At the rev-vdW-DF2 level, adsorbed HfI4 on bare W(110) (non-dissociative adsorption, θ = 0.88 nm⁻²) (remark: partly dissociated, with a bond stretched by over 18%) shows a shortest Hf-W bond length between adsorbate and surface of 2.76 Å.